Calculated properties

compound; symmetry; system; functional; remark; result; lab value
KCoO4; I41/a; on the lattice of KRuO4; PBE; doubtful; largest spin moment on one atom 0.886 μB; -
LaAl2P; P6222; -; PET-OMat-S (machine-learned potential); -; formation energy -0.4 eV/atom; -
AgAlNF; P3m1; -; optB88-vdW; -; volume 16 Å³/atom; -
MgHfTa2O8; #5; -; PBEsol; -; hole mass (harmonic mean over directions) 2.545 m_e; -
TiTaRu2; P4/mmm; -; LDA; -; computed band gap 0.0 eV; -
Sn2Si2SO7; Cm; -; SevenNet-l3i5 (machine-learned potential); -; bulk modulus 56 GPa; -
SrCuOS; #47; -; PBE; -; volume 18 Å³/atom; -
ordered Cd0.5Zn0.5O; #160; -; r2SCAN; without LO-TO splitting; highest zone-center phonon frequency 577 cm-1; -
CdZn3STe3; Pm; -1% biaxial strain in the (001) plane; PET-OMat-S (machine-learned potential); -; volume 28 Å³/atom; -
MgPtZn; Imma; -; SevenNet-l3i5 (machine-learned potential); without LO-TO splitting; highest zone-center phonon frequency 291 cm-1; -
RhNi2Cu2; #139; -; PBEsol; -; net magnetic moment 0.3 μB/atom; -
Sc2PCl2I; -; atomically thin sheet, -3% biaxial strain in its plane; PBEsol; -; computed band gap 0.6 eV; -
ordered Sn0.1Ge0.9; #44; -; RPBE; -; volume 26 Å³/atom; -
NaLiS2; P63/mmc; -; MACE-MPA-0 (machine-learned potential); -; energy relative to the P3m1 order with 50% unlike pairs 27.23 meV/atom; -
CdZnSSe; P3m1; +0.5% biaxial strain in the (0001) plane; PET-OMat-S (machine-learned potential); -; "energy relative to the unstrained cell 0.368 meV/atom; mean in-plane stress, positive in tension 0.471 GPa"; -
NbWIr2O8; #6; -; PBEsol; -; volume 11 Å³/atom; -
PdCuAl2; #164; on the lattice of AuCuAl2; PBE; -; lowest optical phonon at the zone centre (negative if imaginary) 121.9 cm⁻¹; -
TiGe; #194; -; PBE; -; "density 5.534 g/cm³; mean distance to the nearest neighbour 2.630 Å; lattice constant a 3.598 Å; lattice constant c 6.451 Å; mean distance from the Ti site to its 6 nearest neighbours 2.630 Å"; TiGe (orthorhombic, Pmm2): density = 5.86 g/cm³
fluorite-type CoSi2; #225; +0.8% biaxial strain in the (001) plane; PBE; -; "density of states within about 0.2 eV of the Fermi level 0.342 states/eV per atom; mean Fermi velocity 7.438 10⁵ m/s"; -
MoSeTe; #156; -; PBE+D3(BJ); -; formation energy -0.5 eV/atom; -
CdSiNCl; #156; -; LDA; -; density of states within about 0.2 eV of the Fermi level 0.288 states/eV per atom; -
GaAl2N3; #21; +3% biaxial strain in the (100) plane, other dimensions held; LDA; -; mean electron effective mass 0.25 m_e; -
ordered CsSnBr1.5I1.5; #47; +1.5% biaxial strain in the (001) plane; PBE; doubtful; energy relative to the unstrained cell 2.657 meV/atom; -
ordered ZnS0.625Se0.375; #156; -; PBEsol; -; volume 20 Å³/atom; -